Simulation summary

r²SCAN+rVV10 run on chromium(100)/monolayer titanium trisulfide junction (remark: the sheet didn't stay whole) finished: unrelaxed separation energy per unit area = 6.662 J/m2, interlayer distance = 1.423 Å, contact work function = 4.156 eV, VL shift on addition of the two-dimensional layer = 0.741 eV
r²SCAN+rVV10 run on monolayer ZrNCl on TiTe2 finished: unrelaxed separation energy per unit area = 0.219 J/m2, interlayer distance = 3.574 Å, contact work function = 4.987 eV, VL shift on addition of the two-dimensional layer = -0.098 eV
r²SCAN+rVV10 run on vanadium ditelluride/monolayer molybdenum ditelluride junction finished: unrelaxed separation energy per unit area = 0.330 J/m2, interlayer distance = 3.598 Å, contact work function = 4.825 eV, VL shift on addition of the two-dimensional layer = -0.137 eV
r²SCAN+rVV10 run on monolayer h-BN on Nb2CS2 finished: unrelaxed separation energy per unit area = 0.295 J/m2, interlayer distance = 3.349 Å, contact work function = 5.766 eV, VL shift on addition of the two-dimensional layer = -0.184 eV
r²SCAN+rVV10 run on iridium(111)/monolayer zirconium triselenide junction (remark: the sheet didn't stay whole) finished: unrelaxed separation energy per unit area = 1.881 J/m2, interlayer distance = 2.407 Å, contact work function = 5.614 eV, VL shift on addition of the two-dimensional layer = -0.704 eV
r²SCAN+rVV10 run on nickel(111)/monolayer h-BN junction finished: unrelaxed separation energy per unit area = 1.175 J/m2, interlayer distance = 2.082 Å, contact work function = 4.898 eV, VL shift on addition of the two-dimensional layer = -1.610 eV
r²SCAN+rVV10 run on tantalum disulfide/monolayer h-BN junction finished: unrelaxed separation energy per unit area = 0.278 J/m2, interlayer distance = 3.35 Å, contact work function = 6.131 eV, VL shift on addition of the two-dimensional layer = -0.202 eV
r²SCAN+rVV10 run on zirconium silicon sulfide/monolayer platinum diselenide junction finished: unrelaxed separation energy per unit area = 0.311 J/m2, interlayer distance = 3.138 Å, contact work function = 4.877 eV, VL shift on addition of the two-dimensional layer = 0.097 eV